Computed values

At the rev-vdW-DF2//r²SCAN+rVV10 level, the etch step (*O)SiF3 + Cl2(g) → *OCl + SiClF3(g) (Cl2 breaking the last Si-O back bond; once the site has reacted with 2 HF) on amorphous SiO2 with 4.1 F per nm² (at a site where one Si atom starts bonded to F at 1.56, F at 1.57, F at 1.57, O at 1.60 Å, 1.45 nm² cell) (remark: r2SCAN+rVV10 missed its lab check on barriers; a lower path may exist; one patch of a glass that a learned potential made; one site of one small amorphous model; the surface is metastable, as it has a lower form) shows an activation energy from the adsorbed state of 2.79 eV, an energy of the TS referenced to the separated reactants of 2.62 eV, an energy barrier of the back reaction from the adsorbed products of 1.18 eV and an effective barrier including desorption, defined as the largest rise from any state to a later state of 2.79 eV.